Calculated properties

We ran rev-vdW-DF2 on HfPdTe4 (hafnium palladium telluride) (P2/m, No. 10) and found that its formation energy is -0.57 eV per atom.
When ordered InCl0.25I0.75 (P3m1, No. 156) is calculated with PBEsol+D3(BJ) (remark: doubtful: it includes the strain energy of another functional's geometry), the formation energy is -0.59 eV per atom.
We ran PET-OMAD-S (machine-learned potential) on ordered Sn0.375Si0.625 (C2/c, No. 15) and found that its formation energy is 0.10 eV per atom.
We ran LDA on BP (P-6m2) (remark: doubtful: it includes the strain energy of another functional's geometry) and found that its formation energy is 0.02 eV per atom. In experiments on BP (cubic, F-43m), the formation enthalpy is -115.5 kJ/mol, or -0.5985 eV/atom (298 K).
When ordered Hf0.5Ti0.5C (P4/mmm, No. 123) is calculated with PET-MAD-S 1.6 (machine-learned potential), the formation energy is -1.04 eV per atom.
When Ga2PBr (R3m, No. 160) is calculated with LDA, the formation energy is -0.34 eV per atom.
When Pb4HgSeTe4 (R3m, No. 160) is calculated with revTPSS, the formation energy is -0.32 eV per atom.
When LuTiNbAl intermetallic (Pmm2, No. 25) is calculated with PET-MAD-S 1.6 (machine-learned potential), the formation energy is -0.04 eV per atom.
When VSeTe (P-6m2, No. 187) is calculated with PBE+D3(BJ), the formation energy is -0.47 eV per atom.
We ran PBE on TaSi4CGe4 (R3m) and found that its formation energy is 0.37 eV per atom.
We ran LDA on Mo3ReSe8 (Pmm2) and found that its formation energy is -0.58 eV per atom.
We ran rSCAN on BaGe (barium germanide) (Cmcm, No. 63) (remark: doubtful: it includes the strain energy of another functional's geometry) and found that its formation energy is -0.66 eV per atom.